Computed values

compound	space group	theory	result
trigonal ZnBaOSe	P3m1	r2SCAN	distance to the next valence band 0.00 eV
orthorhombic Al₇Ag₅Ba	Imm2	r2SCAN	mean Bader basin volume (Ba) 24.7 Å³; mean Bader basin volume (Ag) 21.6 Å³; mean Bader basin volume (Al) 15.7 Å³
C10H11NO2	P-1	r²SCAN+rVV10	hole mass (at 17° from [111]) 2.8 m_e; hole mass (at 23° from [1−10]) 7.0 m_e; hole mass (at 22° from [110]) 13 m_e
BaMg2AgGe	I4mm	r2SCAN	mean Bader charge (Ba) 1.23 e; mean Bader charge (Mg) 1.39 e; mean Bader charge (Ag) -1.72 e; mean Bader charge (Ge) -2.28 e